Calculated properties

r²SCAN run on one fluorine atom introduced into the amorphous Ru50Ta50 structure, in one cell, at the highest saddle of the easiest endless path, with nearby atoms Ta 2.09, Ta 2.18, Ta 2.18, Ru 2.20 Å away (remark: a learned potential made the glass; no mode is imaginary here, as the unstable one also moves the host) finished: F vib. freq. (lowest of 3, fixed host) = 224 cm-1, F local vibrational mode (LVM) frequency (middle of three, fixed host) = 337 cm-1, highest of the three F vibrational frequencies with host atoms fixed = 468 cm-1
rev-vdW-DF2 run on F* on Al/Sc-terminated Al3Sc(111), the most weakly bound atom of an adsorbed layer of 10.3 F atoms/nm² (9 per cell), with the others left on the surface, most stable site (remark: metastable, as a structure with a displaced host atom lies lower) finished: frozen-host frequency of the lowest-lying of the three vibrational modes of the fluorine atom = 245 cm-1, median of the three fluorine vibration frequencies in the rigid-lattice approximation = 299 cm-1, highest of the three vibrational frequencies of F (host atoms fixed) = 327 cm-1
rev-vdW-DF2 run on W(110) with subsurface interstitial F, 1.8 F atoms/nm², most stable site up to 2.15 Å deep finished: frozen-host frequency of the lowest-lying of the three vibrational modes of the fluorine atom = 237 cm-1, median of the three fluorine vibration frequencies in the rigid-lattice approximation = 342 cm-1, highest of the three vibrational frequencies of F (host atoms fixed) = 457 cm-1
rev-vdW-DF2 run on atomic fluorine adsorbed on the silicon-terminated (011) surface of IrSi, axes b < a < c, the most weakly bound atom of an adsorbed layer of 10.2 F atoms/nm² (8 per cell), with the others left on the surface, most stable site (remark: metastable, as a structure with another adatom moved lies lower) finished: frozen-host frequency of the lowest-lying of the three vibrational modes of the fluorine atom = 101 cm-1, median of the three fluorine vibration frequencies in the rigid-lattice approximation = 218 cm-1, highest of the three vibrational frequencies of F (host atoms fixed) = 652 cm-1